compound & space group & case & method & result \\
\hline
Al2B3P4As & R3m & -2% biaxial strain in the (0001) plane & DFT (r2SCAN) & lattice constant a 3.422 Å; lattice constant c 44.16 Å; density 3.172 g/cm³; mean distance to the nearest neighbour 2.077 Å; shortest distance from Al to its first shell of neighbours 2.231 Å; longest distance from Al to its first shell of neighbours 2.375 Å \\
rhombohedral Ga4In3Sb4As3 & No. 160 & - & DFT (r2SCAN) & lattice constant a 4.332 Å; lattice constant c 74.52 Å; density 5.493 g/cm³; mean distance to the nearest neighbour 2.601 Å; shortest distance from In to its first shell of neighbours 2.632 Å; longest distance from In to its first shell of neighbours 2.825 Å \\
Pb4Sn3Te7 & R3m & -1.2% biaxial strain in the (0001) plane & DFT (r2SCAN) & lattice constant a 4.511 Å; lattice constant c 79.49 Å; density 7.390 g/cm³; mean distance to the nearest neighbour 3.207 Å; shortest distance from Pb to its first shell of neighbours 3.239 Å; longest distance from Pb to its first shell of neighbours 3.259 Å \\
triclinic C4H5NO4Se & No. 2 & uniaxial strain ε = +0.8% along [010] & rVV10 & lattice constant a 6.555 Å; lattice constant b 7.529 Å; lattice constant c 7.541 Å; density 2.210 g/cm³; mean distance to the nearest neighbour 1.253 Å; shortest distance from O to its first shell of neighbours 1.248 Å \\